DFT results

crystal	case	functional	remark	result
removal of one hydrogen atom from an isolated BiH3 molecule to leave BiH2	-	ωB97M-V//ωB97X-D3(BJ)	not checked against measurements	bond dissociation energy at 0 K 2.47 eV
gas-phase dissociative ionization e⁻ + GeF4(NCMe) → GeF3(NCMe) + F⁺ + 2 e⁻	NCMe: acetonitrile	PBE0-D3(BJ)//ωB97X-D3(BJ)	not checked against measurements	thermochemical threshold energy at 0 K 22.49 eV
TiN(100) (clean surface)	Hf atom (in Cl3Hf; bonded to 3 Cl, and to N of the surface) of the adsorbed product of the step HfCl4 → HfCl3* + Cl*, surface coverage 0.86 nm⁻²	PBEsol ΔSCF on r²SCAN+rVV10 geometries	not checked against measurements; the program warned about the relaxation's electronic state; the product may have lower forms; less sure for a transition metal in a compound	core-level Hf 4f7/2 binding-energy shift (relative to Hf bonded to 4 Cl in gaseous HfCl4, after adding the adsorbate-free surface's work function) -5.26 eV
gas-phase reaction SiCl3(OiPr) → SiCl3(OH) + propene	-	transition-state theory on ωB97M-V//PBE0-D3(BJ)	not checked against measurements	log10 of the high-pressure rate constant in s⁻¹ (200 °C) -10.7; log10 of the high-pressure rate constant in s⁻¹ (300 °C) -6.4; log10 of the high-pressure rate constant in s⁻¹ (400 °C) -3.3